1. La4S5O (space group Cm, No. 8), -2.4% biaxial strain in the (001) plane: SevenNet-0+D3(BJ) (machine-learned potential) energy relative to the unstrained structure 6.573 meV/atom, direction-averaged in-plane stress σip (positive for tension) -1.892 GPa